* CH3O overlayer on NiSi(010) (mixed Ni/Si termination, b < a < c), in-plane cell area 1.16 nm²: RPBE//rev-vdW-DF2 (remark: not checked against measurements; the surface itself rearranges; may be far too high, as forms that rebuild the surface were set aside) integral formation energy per adsorbate at 10.4 nm⁻² coverage, vs. CH4(g), H2O(g) and H2(g) 1.39 eV
* Si-terminated ZrSi2(021) surface with an adsorbed CH3O layer (lattice constants c < a < b), in-plane cell area 0.92 nm²: optB88-vdW//rev-vdW-DF2 (remark: not checked against measurements; the surface itself rearranges; at best metastable in rev-vdW-DF2; may be far too high, as forms that rebuild the surface were set aside) integral formation energy per adsorbate at 12.0 nm⁻² coverage, vs. CH4(g), H2O(g) and H2(g) 0.34 eV, integral formation energy per adsorbate at 13.1 nm⁻² coverage, vs. CH4(g), H2O(g) and H2(g) 0.53 eV